Simulation summary

LaHfNbN3 [P21/m] | DFT (r2SCAN) | mean density of states in a window of roughly ±0.4 eV centred on EF 0.312 states/eV per atom